Calculated properties

cubic diamond (carbon), substitutional selenium, charge +1, spin 1/2, about Cs symmetry, nucleus: C with 3 C at 1.52 to 1.53 Å and 1 Se at 1.84 Å, 1.84 Å from the atom with the most spin by hybrid DFT (HSE06) -> principal ¹³C hyperfine coupling constant of smallest magnitude 68.4 MHz, ¹³C hyperfine principal value A_2 (intermediate in magnitude) 68.4 MHz, ¹³C hyperfine tensor eigenvalue with the largest absolute value 78.3 MHz, core-polarization contribution to the ¹³C isotropic hyperfine coupling constant -1.91 MHz
4H-silicon carbide (P63mc, #186), silicon-site zinc, 4H polytype, charge -1, spin 1/2, on the hexagonal site of Si, about Cs symmetry, nucleus: C with 4 Si at 1.88 to 1.90 Å, 6.32 Å from the atom with the most spin, mean of 2 alike by hybrid DFT (HSE06) -> principal ¹³C hyperfine coupling constant of smallest magnitude 1.18 MHz, ¹³C hyperfine principal value A_2 (intermediate in magnitude) 1.21 MHz, ¹³C hyperfine tensor eigenvalue with the largest absolute value 9.13 MHz, core-polarization contribution to the ¹³C isotropic hyperfine coupling constant -2.92 MHz